DFT results

When the (100) tetragonal RuNiAl3 surface [I4mm, no. 107] (9.2 Å slab) is calculated with GGA-PBEsol, the γ_surf is 2.5 J m⁻². We ran r²SCAN on trigonal Si3C2Sn [P3m1, no. 156] and found that its calculated electronic band gap is 0.0 eV. When the (010) monoclinic GaAl3 surface [C2/m, no. 12] (14.6 Å slab) is calculated with rev-vdW-DF2 (remark: doubtful: it includes the strain energy of another functional's geometry), the γ_surf is 0.9 J m⁻². We ran r²SCAN on tetragonal thallium indium selenide and found that its effective mass of electrons is 0.43 m₀.